{"formula": "tetragonal MgY₂S₂F₄", "sg": "I4mm", "xc": "DFT-r2SCAN", "density [g/cm³]": 3.62, "energy above competing phases [meV/atom]": 127, "cohesive energy [eV/atom]": 5.54}
{"formula": "trigonal CuBi₃Te₄Br₂", "sg": "P31m", "xc": "r2SCAN+rVV10", "density [g/cm³]": 6.62, "energy above competing phases [meV/atom]": 55, "cohesive energy [eV/atom]": 2.82}